Simulation summary

HISS gives Ge on the Si site (Ge_Si) in GdMnSi (No. 129) (substituted fraction x = 1/8) a density of states within about 0.4 eV of the Fermi level of 0.420 states/eV per atom, a spin polarisation near the Fermi level of -23.38 %, a net spin moment of the cell of 93.62 μB and a largest spin moment on one atom of 7.374 μB.
PBEsol predicts that MoAs2 (No. 12) has a density of states within about 0.4 eV of the Fermi level of 0.386 states/eV per atom.
r2SCAN+rVV10 predicts that a neutral Pt vacancy in PtNi3Al4 (I4/mmm) (32-atom cell) has a density of states within about 0.4 eV of the Fermi level of 0.421 states/eV per atom.
PBEsol predicts that Pd9Au2Ag (No. 123) has a density of states within about 0.4 eV of the Fermi level of 1.256 states/eV per atom, a shear modulus (Hill average) of 57.27 GPa, a Young's modulus (Hill average) of 156.2 GPa, an elastic constant C11 of 235.6 GPa, an elastic constant C12 of 168.1 GPa and an elastic constant C13 of 170.2 GPa.
HSEsol gives Mn on the Nb site (Mn_Nb) in Ti2NbRu6Al3 (No. 164) (substituted fraction x = 1/4) a density of states within about 0.4 eV of the Fermi level of 0.515 states/eV per atom, a spin polarisation near the Fermi level of 0.71 % and a largest spin moment on one atom of 3.668 μB.
PBEsol predicts that ScZr2As (No. 63) has a density of states within about 0.4 eV of the Fermi level of 0.883 states/eV per atom.
LDA gives Nb2MoRu (No. 225) a density of states within about 0.4 eV of the Fermi level of 0.571 states/eV per atom.
N12 gives La2Ag3Cu2 (No. 12) a density of states within about 0.4 eV of the Fermi level of 0.703 states/eV per atom.
HSE06 predicts that a neutral Au vacancy (V_Au) (site 4 of 7) in Pt2Au13 (No. 2) (30-atom simulation cell) has a density of states within about 0.4 eV of the Fermi level of 0.246 states/eV per atom.
HSE06 predicts that a neutral Pd vacancy (V_Pd) (site 3 of 7) in Pd13Sn2 (No. 2) (30-atom simulation cell) has a density of states within about 0.4 eV of the Fermi level of 0.600 states/eV per atom.
PBEsol gives W on the Sc site (W_Sc) in Sc2IrCu (No. 225) (substituted fraction x = 1/16) a density of states within about 0.4 eV of the Fermi level of 0.633 states/eV per atom.
MGGAC gives a neutral Hf vacancy (V_Hf) in HfCo5 (No. 216) (24-atom simulation cell) a density of states within about 0.4 eV of the Fermi level of 0.912 states/eV per atom, a spin polarisation near the Fermi level of -58.43 %, a net spin moment of the cell of 33.4 μB and a largest spin moment on one atom of 2.050 μB.